Crystal  Symmetry  Case  Theory  Remark  Result
Pt4Ni4Ga  -  (100) film, about 8 Å thick (on the ordered crystal's own axes), with Au for the outermost Ni  PBEsol+DMFT  -  largest screened d-shell local moment in the paramagnetic phase 0.312 μB; maximum equal-time d-shell moment 1.038 μB; mass enhancement m*/m 1.491
L10 NiPt  P4/mmm  -  PBEsol+DMFT  -  largest screened d-shell local moment in the paramagnetic phase 0.326 μB; maximum equal-time d-shell moment 1.066 μB
cubic WMnFe4  F-43m  Bi at the W position, 1 out of 4  PBEsol+DMFT  -  largest screened d-shell local moment in the paramagnetic phase 3.470 μB; maximum equal-time d-shell moment 3.657 μB
tetragonal CaZrMn4Si4  P4/mmm  Al at the Si position (site 2 of 2), 1 out of 16  PBEsol+DMFT  -  largest screened d-shell local moment in the paramagnetic phase 2.024 μB; maximum equal-time d-shell moment 2.642 μB
rhombohedral Rh3Cu3S8  R-3m  -  PBEsol+DMFT  -  largest screened d-shell local moment in the paramagnetic phase 0.061 μB; maximum equal-time d-shell moment 1.207 μB
tetragonal Fe4CoPt3  I4/mmm  -  PBEsol+DMFT  -  largest screened d-shell local moment in the paramagnetic phase 2.591 μB; maximum equal-time d-shell moment 2.818 μB
monoclinic CoVO4 (001)  C2/m  t_film = 5.9 Å  PBEsol+DMFT  -  largest screened d-shell local moment in the paramagnetic phase 3.639 μB; maximum equal-time d-shell moment 3.684 μB
triclinic NbCrPt14  P-1  -  PBEsol+DMFT  -  largest screened d-shell local moment in the paramagnetic phase 2.822 μB; maximum equal-time d-shell moment 3.268 μB
tetragonal CrCo5As  P4/mmm  neutral Cr antisite on the As site, 28 atoms per supercell  PBEsol+DMFT  -  largest screened d-shell local moment in the paramagnetic phase 0.406 μB; maximum equal-time d-shell moment 2.053 μB
tetragonal V5Te4  I4/m  -  PBEsol+DMFT  -  largest screened d-shell local moment in the paramagnetic phase 2.195 μB; maximum equal-time d-shell moment 2.728 μB
monoclinic Cd2Mn3O8  C2/m  S at the O position (site 1 of 3), 1 out of 16  PBEsol+DMFT  not the ground state  largest screened d-shell local moment in the paramagnetic phase 3.015 μB; maximum equal-time d-shell moment 3.221 μB
D022 VPt3  I4/mmm  Fe substituting for Pt (site 2 of 2), 1 in 24  PBEsol+DMFT  -  largest screened d-shell local moment in the paramagnetic phase 2.435 μB; maximum equal-time d-shell moment 2.707 μB